RbLaS₂ in R3̄m, #166, -2% (0001) biaxial strain
functional: PET-OMat-S (machine-learned potential)
energy relative to the unstrained cell: 6.464 meV/atom
mean in-plane stress, positive in tension: -1.694 GPa

Ba₂VSi₂O₈ in P4bm, #100
functional: PBE+U
energy of formation: -3.2 eV per atom

beta-mercurous molybdate, +2.4% uniaxial deformation along [001], cell otherwise fixed
functional: r2SCAN+D3(BJ)
hole mass (harmonic mean over directions): 0.820 m_e
energy relative to the unstrained cell: 1.177 meV/atom
uniaxial stress, positive in tension: 1.090 GPa

GaBNP in P6̄m2, #187, -2.4% (0001) biaxial strain
functional: HSE06@PBE
calculated smallest direct gap: 0.762 eV

GdRu₂Ge₂ in I4/mmm, #139, +1% (001) biaxial strain
functional: r2SCAN+rVV10
density of states within about 0.2 eV of the Fermi level: 0.471 states/eV per atom
spin polarisation near the Fermi level: -4.95 %
largest spin moment on one atom: 6.833 μB

AlBN₂ in P3m1, #156, (0001) plane strained biaxially by -3.6%, remaining dimensions unchanged
functional: DFT-PBE
static permittivity: 9

Y2ScAlN4 in R-3m, +0.5% biaxial strain in the (10-10) plane
functional: PET-OMat-S (machine-learned potential)
volume: 12 Å³ per atom

In₂PAs in P4̄m2, #115
functional: GW (G0W0 from PBE)
calculated band gap: 0.6 eV

wurtzite cadmium selenide
functional: DFT-PBEsol
remark: without LO-TO splitting
top optical phonon: 186 cm⁻¹

PSeS in C2/m, #12
functional: PBE+D3(BJ)
hole mass (harmonic mean over directions): 0.271 m_e

NaCl-type indium monoselenide
functional: DFT-PBE
bulk modulus: 50 GPa
experiment: bulk modulus 51.2 GPa (rock-salt, high-pressure phase, extrapolated to zero pressure, powder XRD)

WMoTe4 in P-6m2, at 1.5 GPa
functional: rev-vdW-DF2
lowest optical phonon at the zone centre (negative if imaginary): 28.83 cm⁻¹